Calculated properties

When cubic InCo3N in Pm-3m, cubic is calculated with PBEsol, the net magnetic moment μ is 0.5 μB per atom.